Calculated properties

| Formula | Case | Theory | Remark | Distance from the attacked Al to the leaving O [Å] | Distance from the attacked Al to the molecule's attacking H [Å] | Distance from the molecule's attacking H to the transferred H [Å] | Distance from the leaving O to the transferred H [Å] |
|---|---|---|---|---|---|---|---|
| Al₂SiO₅ in non-crystalline form | reaction Al-O + H2 → Al-H + H-O of one molecule with one Al-O bond, product, from one representative scissile bond (1.76 Å) with the attacked Al centre bound to 4 O and the leaving-group O bound to 3 Al at 114° and 128° to the scissile bond | r2SCAN+rVV10 | a learned potential made the glass; the attacked bond doesn't fully break | 2.02 | 1.67 | 3.49 | 0.99 |